DFT results

1. Sc10In3Te3 in P-62m: r²SCAN+rVV10 formation energy per atom -0.76 eV/atom